Calculated properties

| compound | system | functional | remark | log10[uptake rate on W(110) / uptake rate on Si3N4] at 150 °C | log10[uptake rate on W(110) / uptake rate on Si3N4] at 250 °C | log10[uptake rate on W(110) / uptake rate on Si3N4] at 350 °C |
|---|---|---|---|---|---|---|
| bare W(110) versus amorphous Si3N4 with 4.3 NH2 and 4.3 NH per nm² | initial uptake of tricarbonyl(cycloheptatriene)molybdenum after the inhibitor (dimethylamino)trimethylsilane (100 Pa; a full layer wherever it stays), precursor at 10 Pa | transition-state theory on rev-vdW-DF2//r2SCAN+rVV10 (no better than guessing on published processes) | this method missed its lab check on sticking probabilities; first steps on ideal surfaces, not a film's selectivity; one patch of a glass that a learned potential made; the slab has a lower form; this approach missed its lab check on selectivity; uptake on W(110) is rough | -2.7 | -2.8 | -2.8 |